Simulation summary

1. BiKF6 (R-3): PBEsol+SOC calculated band gap Eg 3.02 eV
2. NbMnIn (P63/mmc): MACE-MPA-0 (machine-learned potential) lowest ω_opt(Γ) (< 0 if imaginary) 26.47 cm-1
3. RuZrTi2N4 (P-6m2): r²SCAN+D3(BJ)-ATM atomic volume 10.4 Å³ per atom
4. Zn4AuCdMg2 (Pm): rMS-RPBEl calculated band gap Eg 0.00 eV
5. SnCl3Br (Pmn21), at 0.5 GPa: DFT-r2SCAN electron effective mass m* 0.85 m_e
6. thortveitite-type In2Si2O7, +1.6% uniaxial deformation along [001]: DFT-HSE06 longest Si bond length in the first coordination shell 1.637 angstrom, mean transverse normal strain -0.538 %
7. ScBi2TiO6 (R3): DFT-r2SCAN atomic volume 12.9 Å³ per atom
8. CdBaO2 (P4/mmm): DFT-r2SCAN θD from elastic constants 320.3 K
9. V2NbZrGe2 (P4mm): DFT-HSE06 (remark: doubtful: it includes the strain energy of another functional's geometry) formation energy -0.72 eV/atom
10. BaRu2Ge2 (Fddd), at 4.5 GPa: DFT-r2SCAN calculated band gap Eg 0.00 eV
11. FeIrScB2 (I-4m2): BLYP magnetic moment 0.37 μB/atom
12. NbBa3O5 (Immm): vdW-DF-C09 (remark: doubtful: it includes the strain energy of another functional's geometry) formation energy -3.13 eV/atom